{"formula": "Ag1 Br4 Cl1 Pb2", "sg": "C2/m", "case": "(1 0 0) surface, thickness t = 5.9 Å", "xc": "HSE06 hybrid DFT", "VBM depth below vacuum [eV]": 6.5}
{"formula": "Ba1 Cl6 In1 Li1", "sg": "P312", "case": "(112̄0) surface, thickness t = 9.9 Å", "xc": "HISS", "VBM depth below vacuum [eV]": 8.8}
{"formula": "Cu1 Ir1 S2", "sg": "P2/m", "case": "(1 0 0) surface, thickness t = 17.7 Å", "xc": "r2SCAN meta-GGA", "VBM depth below vacuum [eV]": 3.9}
{"formula": "Cs4 O4 Ru1", "sg": "C2/m", "case": "(0 1 0) surface, thickness t = 9.9 Å", "xc": "HISS", "VBM depth below vacuum [eV]": 4.4}
{"formula": "YWN3", "sg": "Ama2", "case": "(100) surface, 5.6 Å film", "xc": "r2SCAN meta-GGA", "VBM depth below vacuum [eV]": 4.4}
{"formula": "Pd2 Se6 Te1", "sg": "P3̄1m", "case": "(112̄0) surface, thickness t = 13.4 Å", "xc": "r2SCAN+D3(BJ)-ATM", "VBM depth below vacuum [eV]": 5.2}
{"formula": "F6 Mg1 Mn2", "sg": "R3̄", "case": "(0001) surface, thickness t = 10.1 Å", "xc": "HSE06 hybrid DFT", "VBM depth below vacuum [eV]": 7.9}
{"formula": "Al2 O7 Si2", "sg": "P2₁/c", "case": "(0 1 0) surface, thickness t = 14.0 Å", "xc": "N12-SX", "VBM depth below vacuum [eV]": 9.0}
{"formula": "Ag1 Cs2 I6 La1", "case": "(101̄0) thin film, around 7 angstroms thick, outermost iodine swapped out for chlorine", "xc": "SG4", "VBM depth below vacuum [eV]": 4.9}
{"formula": "Bi1 Cu1 Sn1 Te3", "sg": "P2₁/m", "case": "(0 1 0) surface, thickness t = 8.5 Å", "xc": "r2SCAN meta-GGA", "VBM depth below vacuum [eV]": 5.0}
{"formula": "Mg1 Pb1 Se3 Sn1", "sg": "P3m1", "case": "(112̄0) surface, thickness t = 6.2 Å", "xc": "DFT-LDA", "VBM depth below vacuum [eV]": 4.8}
{"formula": "Ag1 Hg1 Rb1 Se2", "sg": "C2/m", "case": "(0 1 0) surface, thickness t = 8.8 Å", "xc": "DFT-LDA", "VBM depth below vacuum [eV]": 4.2}
{"formula": "InP", "sg": "P42/mnm", "case": "(001) surface, 18.7 Å film", "expt.": "InP (F-43m): ionisation energy = 5.7 eV (photoemission threshold)", "xc": "HSE06 hybrid DFT", "VBM depth below vacuum [eV]": 5.6}
{"formula": "MgCd4Se5", "sg": "I-4", "case": "(100) surface, 14.4 Å film", "xc": "r2SCAN+D3(BJ)", "VBM depth below vacuum [eV]": 5.8}
{"formula": "Ba2CdAsBi", "sg": "Cmc21", "case": "(110) surface, 18.3 Å film", "xc": "DFT-LDA", "VBM depth below vacuum [eV]": 2.3}
{"formula": "Au1 H2 Li1", "sg": "R3̄m", "case": "(112̄0) surface, thickness t = 11.0 Å", "xc": "r2SCAN meta-GGA", "VBM depth below vacuum [eV]": 4.9}